Computed values

Mn2Co3Ni3 in P4mm
functional: PBEsol
net magnetic moment: 1.41 μB/atom

Ba2ZrSnO6 in P4/mmm
functional: MACE-MPA-0 (machine-learned potential)
lowest optical phonon at the zone centre (negative if imaginary): 79.57 cm⁻¹